Crystal & Case & Theory & Remark & p-orbital spin population in the atom's PAW sphere [electrons] \\
\hline
m-HfO2 & C_{O}-W_{Hf} associate, charge +1, spin 1/2, on the O site with 4 Hf at a mean 2.20 Å, about C1 symmetry, nucleus: O with 1 W at 1.96 Å and 2 Hf at 2.15 to 2.16 Å, 2.62 Å from the atom with the most spin & HSE06 & this charge is never the stable one & 0.023 \\
α-Al2O3 & Ge_{Al}-Mg_{Al} associate, charge -1, spin 1/2, about C3 symmetry, nucleus: O with 3 Al at 1.82 to 1.94 Å and 1 Ge at 2.04 Å, 2.04 Å from the atom with the most spin, mean of 3 alike & HSE06 & this charge is never the stable one & 0.092 \\